Simulation summary

## initially bare InP(110), after adsorbing 12.2 O per nm², 1.47 nm² cell
r2SCAN+rVV10 results
remark: a rebuilt layer, which a real surface needn't reach; from a provisional projection
mean O-In ICOHP for added O bonded to 1 In and 1 P: -3.75 eV
average O–In bond order (ICOBI) for added O coordinated to 1 In and 1 P: 0.45
avg. O–P ICOHP, added O bonded to 1 In and 1 P: -11.81 eV
avg. O–P ICOBI, added O coordinated by 1 In and 1 P atoms: 0.98